Computed values

With r²SCAN+rVV10, we obtain for AsGa$_{2}$LiS$_{2}$ (space group I$\bar{4}$m2, No. 119) a mean atomic volume of 21 A^3/atom.
With r2SCAN, we obtain for a (100) slab of europium(II) metaborate (EuB$_{2}$O$_{4}$) (space group C2/c, No. 15) a specific surface energy of 0.4 J/m².
Calculations on Tb6NiBr10 (space group P-1, No. 2) with r²SCAN+rVV10 (remark: 4f levels left out) yield a computed band gap of 0.5 eV.
Calculations on Al$_{2}$NbTi (space group I4/mmm, No. 139) with PBEsol yield an E$_{f}$ of -0.4 eV per atom.
Calculations on a (10$\bar{1}$) slab of NiS$_{5}$Sc$_{6}$ (space group C2/m, No. 12) with r2SCAN (remark: on (10−1), N next to Ni and Sc, H to Ni) yield an activation barrier E$_{a}$ for NH$_{3}$(ads) dissociation calculated with the r2SCAN functional of 0.64 eV and an E$_{TS}$(NH$_{3}$ dissociation, r²SCAN) of -0.33 eV.
With PBEsol, we obtain for a (001) slab of SiVZr (space group P4/nmm, No. 129) a specific surface energy of 2.2 J/m².
Calculations on Ge2NbMo2Te5 (space group I-42m) with HSE06 yield a computed band gap of 1.0 eV.
With r2SCAN, we obtain for CuNb$_{2}$Ni$_{5}$ (space group Pmm2, No. 25) a ρ$_{calc}$ of 9.23 g/cm3, an energy relative to competing phases of 13 meV atom⁻¹, an E$_{coh}$ per atom of 5.23 eV per atom and an electronic DOS g(E$_{F}$) of 0.45 per eV per atom.